Within TASK, ordered Sc0.25Ga0.25Al0.5N (P3m1, No. 156) is found to have a m_h* (harmonic average over directions) of 0.847 m_e.
CsZnAlF6 (P312) was studied in r²SCAN+SOC, where its ΔH_f equals -3.3 eV/atom.
Sn5Si2C (P3m1, No. 156) was studied in mBEEF, where its atomic volume equals 26 Å^3/atom.
Al7P4As2Sb (R3m, No. 160) was studied in GGA-PBEsol (remark: without LO-TO splitting), where its ω_max(Γ) equals 450 1/cm.
Within MVS, Al3NPAs (Imm2, No. 44) is found to have an effective mass of electrons of 0.28 m_e.
LuCuO2 (R-3m) was studied in r²SCAN, where its lowest zone-center optical phonon frequency (negative if imaginary) equals 112.9 1/cm.
SrNiRuGe2 (I-4m2, No. 119) (biaxially strained by -1.5% in the (001) plane) was studied in MACE-MPA-0 (machine-learned potential), where its atomic volume equals 19 Å^3/atom.
ordered Hf0.5Zr0.5O2 (Pc, No. 7) was studied in r²SCAN, where its direction-averaged optical dielectric constant equals 4.698 and its zero-frequency electronic refractive index (directional average) equals 2.167.
Within GGA-PBEsol, Ga3BN2P2 (P-4m2, No. 115) is found to have a Debye temperature from elastic wave velocities of 609.3 K.
Within GGA-PBEsol, corundum-type Mn2O3 (remark: doubtful; without LO-TO splitting) is found to have an ω_max(Γ) of 634 1/cm.
Al4P3As (P-4m2) was studied in GGA-PBEsol, where its lowest zone-center optical phonon frequency (negative if imaginary) equals 91.88 1/cm, its κ_l,avg (300 K) equals 42.24 W/(m K), its lattice thermal conductivity κ_⊥ (normal to c) at 300 K equals 47.47 W/(m K), its κ_ph ∥ c at 300 K equals 31.79 W/(m K), its isotopically pure lattice thermal conductivity κ_pure at 300 K, averaged over x, y and z equals 42.24 W/(m K) and its direction-averaged optical dielectric constant equals 8.615.
CsIO3 (R3m, No. 160) was studied in PET-OMAD-S (machine-learned potential), where its lowest zone-center optical phonon frequency (negative if imaginary) equals 79.05 1/cm.
Within PET-OMAD-S (machine-learned potential), Ca2MgH6 (P-3m1, No. 164) is found to have an atomic volume of 10 Å^3/atom.
Within r²SCAN, NaAgSe (Cmme, No. 67) (remark: doubtful: it relaxed to a cell whose proportions differ from the given one's by over 8%) is found to have an atomic volume of 27 Å^3/atom.
In experiments on unstrained Ti2InC (P63/mmc), the resistivity is 20 μΩ cm (300 K). Within GGA-PBEsol, Ti2InC MAX phase (biaxially strained by +3.6% in the (10-10) plane) is found to have an electrical resistivity at 300 K of 14 μΩ·cm.
Within r²SCAN, Nb3VP4 (P3m1, No. 156) is found to have an elastic constant C33 of 264.7 GPa, an elastic constant C44 of 150.3 GPa, a Poisson's ratio (Hill) of 0.274, a polycrystalline longitudinal elastic wave velocity v_l of 7.060 km/s, a speed of sound (shear waves, polycrystal) of 3.937 km/s and a Debye temperature from elastic wave velocities of 522.3 K.
TiAgInSn (Pmmm, No. 47) was studied in PBEsol+DMFT, where its calculated VBM–CBM gap equals 0.0 eV.
Within EAM (force field), Ta3ZrW2 (P4/mmm, No. 123) is found to have an atomic volume of 18 Å^3/atom.
Within PET-OMAD-S+D3(BJ) (machine-learned potential), As4S3O (P1, No. 1) (biaxially strained by -1.5% in the (001) plane) is found to have a strain energy of 2.466 meV/atom and a mean in-plane normal stress in the tension-positive convention of -1.417 GPa.
Within HSE, AgCuF6 (P312, No. 149) ([11-20]–[1-100] shear strain: +1.2%) is found to have a highest spin moment of any atom of 1.250 μ_B, a strain energy of 0.169 meV/atom and a shear stress σ_s of 0.391 GPa.
HfNbAg (P4/nmm, No. 129) was studied in PBEsol+DMFT, where its largest lasting magnetic moment of any d shell in the paramagnetic regime equals 0.134 μ_B, its largest equal-time local magnetic moment of any d shell equals 1.741 μ_B and its quasi-particle mass in units of the bare band mass equals 1.060.
Within HSE, MgLaNi2P2 (P-3m1, No. 164) (biaxially strained by -1.5% in the (11-20) plane, cell otherwise fixed) (remark: without LO-TO splitting) is found to have an ω_max(Γ) of 344 1/cm.
Within GGA-PBEsol, MgAu2Se4 (I41/a, No. 88) is found to have an atomic volume of 22 Å^3/atom.
Within r²SCAN, RbNaCdF6 (P312) (+4.5% shear strain between [11-20] and [0001]) (remark: doubtful: two programs disagree under PBEsol) is found to have a smallest first-neighbour distance of fluorine of 2.052 Å.